Simulation summary

- La2Pd4GeSi3 (P-4m2): DFT (r2SCAN) average Bader volume per La atom 20.9 Å^3, average Bader volume per Pd atom 20.1 Å^3, average Bader volume per Ge atom 16.7 Å^3, average Bader volume per Si atom 16.0 Å^3